formula & space group & method & result \\
\hline
La8Ru3Rh2 & C2/m & r2SCAN meta-GGA & shortest La–Ru bond length 2.73 Å; shortest La–Rh bond length 2.84 Å \\
BaPdGe & P213 & r2SCAN meta-GGA & shortest Pd–Ge bond length 2.45 Å; shortest Ba–Pd bond length 3.19 Å \\